Computed values

When a two-dimensional crystal of GaSe (under an in-plane biaxial strain of -1.2%) is calculated with HSE06@PBE, the ionization energy is 6.36 eV.